DFT results

When a neutral Ga-on-Al antisite (site 1 of 2) in rhombohedral scandium gallium aluminum selenide (ScGaAl$_{2}$Se$_{6}$) (R3, no. 146) (supercell size: 40 atoms) is calculated with LDA, the calculated widest DOS gap near the Fermi level E$_{F}$ is 0.517 eV and the calculated electronic gap between occupied and empty levels is 0.517 eV.
When hexagonal potassium niobium selenide (KNbSe$_{2}$) (P6$_{3}$/mmc, no. 194) ((0001) biaxial strain, ε$_{∥}$ = -2%) is calculated with GGA-PBE, the calculated widest DOS gap near the Fermi level E$_{F}$ is 0.740 eV and the calculated electronic gap between occupied and empty levels is 0.740 eV.